First-principles data

Sr₂TiNbO₆ [#123] / DFT-PBEsol / lattice constant a: 3.963 Å / unit-cell edge length c: 7.916 Å / crystal density: 5.502 g/cm³ / average distance from each atom to its closest neighbor: 2.124 Å / shortest Ti–neighbor distance in the first coordination shell: 1.966 Å / longest Ti–X distance (X = first-shell neighbor): 1.982 Å
MgPbO₂ [#99] / rev-vdW-DF2 / conduction-band effective mass: 0.58 m_e
WS₂, sheet / DFT (LDA) / hole eff. mass (directional harmonic avg.): 0.413 m_e / average two-dimensional elastic modulus E2D: 152.2 N/m
Zr₃V₃C₄ [#156] / DFT-PBEsol / spin polarization near the Fermi level: 23.35 % / largest on-site spin moment: 0.818 Bohr magnetons
SnMgO₂ [#99] / PBE+D3(BJ) (remark: doubtful) / hole eff. mass (directional harmonic avg.): 1.686 m_e
Ti₂NbVO₈ [#12] / DFT (LDA) (remark: doubtful: it includes the strain energy of another functional's geometry) / formation energy per atom: -3.11 eV atom⁻¹
BaSrTi₂O₆ [#123], +2.4% equibiaxial strain in (100) / DFT-PBEsol / frequency of the lowest Γ-point optical mode (negative values denote imaginary frequencies): -244.8 cm-1 / one-third of the trace of the high-frequency dielectric tensor: 6.619 / zero-frequency electronic refractive index (directional average): 2.573; vs lab value: Ba0.5Sr0.5TiO3 (alloy, Pm-3m): electronic permittivity = 5.43 (298 K, square of refractive index, film deposited at 25% OMR, refractive index squared), refractive index = 2.45 (film, at 470 nm, 298 K)
LiZnN [#131] / DFT-PBE / total-energy difference E − E(ordered F4̄3m): 100.7 meV per atom